Calculated properties

| crystal | symmetry | theory | remark | formation energy per atom [eV atom⁻¹] |
|---|---|---|---|---|
| Ga2Si2O7 | C2/c | revPBE | doubtful: it includes the strain energy of another functional's geometry | -2.2 |
| Sc5Ni15B | P4/mmm | PBE | - | -0.4 |
| ordered W0.5Mo0.5Se0.25Te1.75 | P3m1 | rVV10 | doubtful: it includes the strain energy of another functional's geometry | -0.1 |
| CoCuSi2As2 | R3m | PBE | doubtful: it includes the strain energy of another functional's geometry | 0.1 |
| In3Ga2AlAs6 | Cm | SCAN | doubtful: it includes the strain energy of another functional's geometry | -0.4 |
| Rb3Sr | Pm-3m | PBEsol | - | 0.1 |
| ZrTi6N7 | C2/m | vdW-DF-cx | doubtful: it includes the strain energy of another functional's geometry | -1.9 |
| Hf4TiCN4 | R3m | PBE | - | -1.6 |
| B4NPAs2 | R3m | LDA | doubtful: it includes the strain energy of another functional's geometry | -0.1 |
| Pb3ZrHf2O9 | P4/mmm | PBE | doubtful: it includes the strain energy of another functional's geometry | -2.5 |
| CaLi9Co2 | P6/mmm | LDA | doubtful: it includes the strain energy of another functional's geometry | 0.3 |
| ordered Cd0.5Hg0.5S0.5Te0.5 | Pmm2 | SCAN | doubtful: it includes the strain energy of another functional's geometry | -0.4 |